| formula | system | functional | remark | core-level N 1s binding-energy shift (relative to the same site in the perfect crystal) [eV] | core-level N 1s binding-energy shift (relative to the mean over N's sites in the perfect crystal) [eV] |
|---|---|---|---|---|---|
| β-Si3N4 | Re_Si center, charge -1, atom: N with 2 Si at 1.66 to 1.67 Å and 1 Re at 1.99 Å, 2.0 Å from the defect | PBEsol ΔSCF on r²SCAN geometries | such values missed their lab check | -1.48 | -1.38 |